Computed values

Formula & Symmetry & Functional & Elastic constant (C44) [GPa] & Elastic constant (C55) [GPa] & Elastic constant (C66) [GPa] \\
\hline
PrPt & Cmcm & DFT-r2SCAN & 38.0 & 39.1 & 24.1 \\